Task: estimate the HSE06 hybrid DFT result for C interstitial near the interface of SiO2 on both c-plane faces of 4H-SiC (model no. 3) (interface 2, 4H-SiC C face (000-1) against amorphous SiO2, 0.6 Å into the SiO2, coordinated by 1 C and 1 O at q = +2, by 1 C, 1 H, 1 O and 1 Si at q = -2) (remark: one site in one model).
Answer: net magnetic moment (spin only) in charge state +1 1 μB, nearest-neighbour distance of the C atom (C–O), q = +1 1.181 Å, IAO charge on the carbon atom (q = +1) 0.23 e and Hirshfeld spin moment of the O atom carrying the most spin, charge state +1 0.31 μB

Q: What does HSE06 hybrid DFT give for W replacing Zn, plus added H, near the interface of an amorphous Al2O3 layer on amorphous InGaZn4O7 (d_int = 0.0 Å (in a-Al2O3, from interface #1)) (remark: one site in one model; the passivant doesn't stay bonded at the defect; its depth differs with its charge)?
A: The net magnetic moment (spin only) in charge state +4 is 1 μB and the Hirshfeld spin moment of the W atom carrying the most spin, charge state +4 is 0.78 μB.

Task: estimate the HSE06 hybrid DFT result for an As vacancy near the interface of Al2O3 on cation-terminated In0.5Ga0.5As(001) (In0.5Ga0.5As side of interface 1 (upper cation-terminated (001) face, against Al2O3), 4.9 Å deep, coordinated by 2 Ga + 2 In) (remark: one site in one model; the defect moves or rebonds away from this site).
Answer: net magnetic moment (spin only) in charge state -3 0.00 μB and d_min(Ga-In) across the vacancy, q = -3 2.63 Å

Task: estimate the HSE06 hybrid DFT result for nitrogen on the oxygen site near the interface of a-Al2O3 on a-In3GaZn2O8 (at a depth of 0.1 Å in amorphous In3GaZn2O8 from interface 1, with 1 Al, 1 Ga and 1 In nearest neighbors) (remark: one site in one model; its depth differs with its charge).
Answer: net magnetic moment (spin only) in charge state +4 1 μB, nearest-neighbour distance of the N atom (N–O), q = +4 1.139 Å, IAO charge on the nitrogen atom (q = +4) 0.15 e and Hirshfeld spin moment of the N atom carrying the most spin, charge state +4 0.51 μB

Task: estimate the HSE06 hybrid DFT result for a V_As defect in the vicinity of the interface between HfO2 and the Ga-terminated (001) surface of GaAs (4.7 Å deep in GaAs, measured from interface 1 (upper cation-terminated (001) face of GaAs against HfO2), 4 Ga neighbours) (remark: one site in one model).
Answer: net magnetic moment (spin only) in charge state +3 0.00 μB and shortest distance between Ga atoms on opposite sides of the vacancy, charge state +3 4.84 Å

Task: estimate the HSE06 hybrid DFT result for a near-interfacial silicon vacancy in a SiO2/Si0.75Ge0.25 heterostructure ((110) orientation, Si0.75Ge0.25 strained in plane to match silicon) (6.5 Å from interface 2 on the Si0.75Ge0.25 side, at a site with 2 Ge and 2 Si nearest neighbours) (remark: one site in one model).
Answer: net magnetic moment (spin only) in charge state -2 0.00 μB and d_min(Si-Ge) across the vacancy, q = -2 2.81 Å

Task: estimate the HSE06 hybrid DFT result for O-deficient site (V_O) with 2 H added, close to the a-HfO2/a-SiO2 interface (d_int = 1.2 Å (in a-HfO2, from interface #1)) (remark: one site in one model).
Answer: net magnetic moment (spin only) in charge state 0 0.00 μB

Task: estimate the HSE06 hybrid DFT result for oxygen interstitial near the interface between orthorhombic Hf0.5Zr0.5O2(100) and amorphous SiO2 (5.6 Å into the orthorhombic Hf0.5Zr0.5O2 from interface 2, bonded to 2 Hf + 1 O at charge 0, bonded to 2 Hf + 1 Zr at charge -2) (remark: one site in one model).
Answer: net magnetic moment (spin only) in charge state -1 1 μB, nearest-neighbour distance of the O atom (O–Hf), q = -1 2.055 Å, IAO charge on the oxygen atom (q = -1) -0.62 e and Hirshfeld spin moment of the O atom carrying the most spin, charge state -1 0.47 μB